{"compound": "a Σ5(310) grain boundary in Cu", "method": "LDA (CP2K, on a learned potential's structure, mesh ang: 28, transmission mesh ang: 130)", "specific resistance γR [fΩ m²]": 0.149}
{"compound": "Σ = 19 (116) molybdenum grain boundary", "method": "LDA (CP2K, unrelaxed, basis: double-ζ polarised, mesh ang: 24, reach ang: 12, transmission mesh ang: 130)", "specific resistance γR [fΩ m²]": 0.85}
{"compound": "(10-12) grain boundary in Ru with O at interstitial sites 1 and 3", "method": "r2SCAN (CP2K, on a learned potential's structure, mesh ang: 28, transmission mesh ang: 130)", "specific resistance γR [fΩ m²]": 0.945}
{"compound": "Σ5(310) molybdenum grain boundary (3-fold cell) with carbon segregated to interstitial site 1 and sulfur to both the spacious and tight substitutional sites", "method": "r2SCAN (our DFT code, on a learned potential's structure)", "specific resistance γR [fΩ m²]": 1.134}
{"compound": "second configuration of the Ir Σ7(123) GB with P segregated to interstitial site 3", "method": "LDA (CP2K, on a learned potential's structure)", "specific resistance γR [fΩ m²]": 0.731}
{"compound": "Σ13(510) boundary in tungsten with boron occupying interstice 1 and silicon replacing the host atom at the loose site", "method": "LDA (SIESTA, on a learned potential's structure, single-ζ)", "specific resistance γR [fΩ m²]": 1.222}
{"compound": "S-doped Cu Σ17(410) grain boundary (spacious substitutional site)", "method": "r2SCAN (our DFT code, on a learned potential's structure)", "specific resistance γR [fΩ m²]": 0.759}
{"compound": "Ru GB (11-23) (int. O at position 1, int. S at position 2, loose-site vacancy, sub. O at the tight site)", "method": "r2SCAN (CP2K, on a learned potential's structure, mesh ang: 28, transmission mesh ang: 130)", "specific resistance γR [fΩ m²]": 0.99}
{"compound": "Σ7(123) tungsten bicrystal interface with nitrogen incorporated interstitially at site 1", "method": "r2SCAN (CP2K, on a learned potential's structure, mesh ang: 28, transmission mesh ang: 130)", "specific resistance γR [fΩ m²]": 1.290}
{"compound": "ruthenium (10-13) grain boundary co-doped with oxygen (interstitial site 1), carbon (loose substitutional site) and sulfur (tight substitutional site)", "method": "LDA (CP2K, on a learned potential's structure)", "specific resistance γR [fΩ m²]": 1.256}
{"compound": "(11-22) GB in Ru with C substituting for Ru at the site of small Voronoi volume", "method": "r2SCAN (our DFT code, on a learned potential's structure)", "specific resistance γR [fΩ m²]": 0.84}
{"compound": "a Σ5(210) grain boundary in Cu, second form, with C in hole 1 and O in hole 2 and O in hole 3 and C for its roomy atom", "method": "r2SCAN (our DFT code, on a learned potential's structure)", "specific resistance γR [fΩ m²]": 2.062}
{"compound": "Ru (10-12) GB co-doped with C (interstitial position 1) and O (large-volume substitutional position)", "method": "r2SCAN (CP2K, on a learned potential's structure, mesh ang: 28, transmission mesh ang: 130)", "specific resistance γR [fΩ m²]": 1.029}
{"compound": "a (10-11) grain boundary in Ru with S in hole 1", "method": "r2SCAN (CP2K, on a learned potential's structure, mesh ang: 28, transmission mesh ang: 130)", "specific resistance γR [fΩ m²]": 0.712}
{"compound": "model 2 of the Σ5(310) boundary in copper doped with oxygen at interstitial position 3", "method": "r2SCAN (our DFT code, on a learned potential's structure)", "specific resistance γR [fΩ m²]": 0.784}
{"compound": "W Σ9(114) GB with interstitial Cl at site 1", "method": "r2SCAN (CP2K, on a learned potential's structure, mesh ang: 28, transmission mesh ang: 130)", "specific resistance γR [fΩ m²]": 1.728}
{"compound": "Ru (10-13) grain boundary (structure 2)", "method": "LDA (CP2K, unrelaxed, basis: double-ζ polarised, mesh ang: 28, reach ang: 12, transmission mesh ang: 130)", "specific resistance γR [fΩ m²]": 0.512}
{"compound": "Σ5(210) grain boundary in Rh with B at interstitial site 1 and substitutional Si at the tight site", "method": "LDA (CP2K, on a learned potential's structure)", "specific resistance γR [fΩ m²]": 1.003}
{"compound": "a Σ17(530) grain boundary in Mo with C in hole 1", "method": "LDA (SIESTA, on a learned potential's structure, single-ζ)", "specific resistance γR [fΩ m²]": 0.733}
{"compound": "Mo Σ5(310) GB with S and P interstitials at sites 1 and 2, respectively", "method": "LDA (CP2K, on a learned potential's structure, grid ry: 600, mesh ang: 28, transmission mesh ang: 130)", "specific resistance γR [fΩ m²]": 1.594}
{"compound": "Mo Σ9(114) GB (model 2) with an interstitial S atom at position 3", "method": "r2SCAN (CP2K, on a learned potential's structure, mesh ang: 28, transmission mesh ang: 130)", "specific resistance γR [fΩ m²]": 1.196}
{"compound": "a Σ5(210) grain boundary in Ir with B in hole 1", "method": "LDA (CP2K, on a learned potential's structure)", "specific resistance γR [fΩ m²]": 0.514}
{"compound": "N-doped Σ27(552) Mo grain boundary (form 2, one N in interstice 2, one substituting for Mo at the open site)", "method": "r2SCAN (our DFT code, on a learned potential's structure, mesh ang: 28, transmission mesh ang: 130)", "specific resistance γR [fΩ m²]": 1.046}
{"compound": "a Σ3(112) grain boundary in Ir with O in hole 1", "method": "r2SCAN (our DFT code, on a learned potential's structure, cutoff ev: 520, lead ang: 28, mesh ang: 34, transmission mesh ang: 130)", "specific resistance γR [fΩ m²]": 0.653}
{"compound": "a Σ13(510) grain boundary in W with C in hole 1", "method": "r2SCAN (CP2K, on a learned potential's structure, mesh ang: 28, transmission mesh ang: 130)", "specific resistance γR [fΩ m²]": 1.354}
{"compound": "Ru (10-13) grain boundary with F at interstitial site 1 and substitutional O at the tight site", "method": "r2SCAN (CP2K, on a learned potential's structure, mesh ang: 28, transmission mesh ang: 130)", "specific resistance γR [fΩ m²]": 1.009}
{"compound": "Rh Σ11(113) GB with C and H co-segregated to interstitial sites 1 and 2 respectively", "method": "LDA (CP2K, on a learned potential's structure, mesh ang: 28, transmission mesh ang: 130)", "specific resistance γR [fΩ m²]": 0.556}
{"compound": "Σ5(310) Cu GB with C_i at site 1", "method": "LDA (SIESTA, on a learned potential's structure, basis: double-ζ polarised, mesh ang: 28, transmission mesh ang: 130)", "specific resistance γR [fΩ m²]": 0.61}
{"compound": "Ir Σ9(221) GB with F segregated to the spacious substitutional site", "method": "LDA (CP2K, on a learned potential's structure)", "specific resistance γR [fΩ m²]": 0.843}
{"compound": "Σ5(310) W GB with F_i at site 1", "method": "r2SCAN (CP2K, on a learned potential's structure, f shell: True, mesh ang: 28, transmission mesh ang: 130)", "specific resistance γR [fΩ m²]": 1.439}
{"compound": "a Σ13(510) grain boundary in W with B in hole 1 and P for its roomy atom", "method": "LDA (CP2K, on a learned potential's structure)", "specific resistance γR [fΩ m²]": 1.025}
{"compound": "Σ13(320) boundary in copper with carbon occupying interstice 2 and sulfur replacing the host atom at the loose site", "method": "LDA (SIESTA, on a learned potential's structure, single-ζ)", "specific resistance γR [fΩ m²]": 0.951}